compound & space group & functional & shear modulus (Hill average) [GPa] & Young's modulus (Hill average) [GPa] & elastic constant C11 [GPa] & elastic constant C12 [GPa] & elastic constant C13 [GPa] & elastic constant C33 [GPa] \\
\hline
Cu2ZnSnO4 & P-3m1 & MACE-MPA-0 (machine-learned potential) & 30.50 & 83.98 & 141.7 & 73.73 & 91.05 & 294.0 \\